1. gas-phase reaction AlMe2(OiPr) + NH3 → AlMe(NH2)(OiPr) + CH4: transition-state theory on ωB97M-V//PBE0-D3(BJ) (remark: not checked against measurements; the barrier from the reactants' complex may be much higher) log10 of the rate per molecule in s⁻¹ under 100 Pa of the co-reactant (200 °C) -1.3, log10 of the rate per molecule in s⁻¹ under 100 Pa of the co-reactant (300 °C) -0.6, log10 of the rate per molecule in s⁻¹ under 100 Pa of the co-reactant (400 °C) -0.2